Within r2SCAN+rVV10, a free-standing (010) slab of polar orthorhombic (Pca21) Hf0.5Zr0.5O2 with 8 cation layers (polar axis along c, alternating Hf and Zr planes, clean surfaces) (remark: not checked against measurements) is found to have an in-plane surface stress τ in the direction of the 5.06 Å cell vector (positive in tension) of -2.23 N/m, a surface stress perpendicular to the 5.06 Å cell edge (tensile positive) of 1.11 N/m and a surface shear stress magnitude along the 5.06 Å cell vector of 0.09 N/m.

a free-standing (001) film of 6 cation layers cut from polar orthorhombic (Pca21) ZrO2 (polar axis c, with 1 × (OH⁻ added on the positive face and H⁺ added on the negative face) per 27 Å² cell) was studied in r2SCAN+rVV10 (remark: not checked against measurements), where its in-plane surface stress τ in the direction of the 5.06 Å cell vector (positive in tension) equals 1.96 N/m, its surface stress perpendicular to the 5.06 Å cell edge (tensile positive) equals -0.38 N/m and its surface shear stress magnitude along the 5.06 Å cell vector equals 2.36 N/m.